Calculated properties

formula; functional; remark; E_m of the substitutional F–Ru vacancy pair along [0001] [eV]; E_m of the substitutional F–Ru vacancy pair along [4-510] [eV]; interstitial F migration energy along [0001] [eV]; interstitial F migration energy along [4-510] [eV]
F diffusion along the Σ7 (21-30)[0001] symmetric tilt grain boundary in hcp Ru; RPBE; the same calculation in r2SCAN missed its lab check; 1.96; 2.95; 0.63; 2.69